r2SCAN with spin-orbit coupling run on stibnite Sb2S3 (Pnma), on the r2SCAN+rVV10 structure (remark: by independent particles and with the shift to HSE06's gap) finished: ε∞ = 11.4; vs experimental value: electronic permittivity = 9.5 (along c, 320 K, infrared reflectance)
r2SCAN+D4 run on ceria (CeO2) (Fm-3m) finished: bulk modulus = 194 GPa; vs experimental value: bulk modulus = 230 GPa (fluorite)